Computed values

Crystal; System; Functional; Remark; Reaction energy of filling the O vacancy (negative if favourable) (from ½F2, charge 0 when empty and +1 when filled, Fermi level at the conduction band minimum) [eV]; Reaction energy of filling the O vacancy (negative if favourable) (from ½F2, charge +2 when empty and +1 when filled, Fermi level at the conduction band minimum) [eV]
F on O's site in amorphous InGaZnO4 of low density (5.53 g/cm³); at an O site originally bonded to Ga at 1.81 Å, Zn at 1.92 Å, In at 2.13 Å; HSE06 (relaxed in HSE06); "a learned potential made the glass; not checked against measurements; one site in one model"; -3.73; -4.96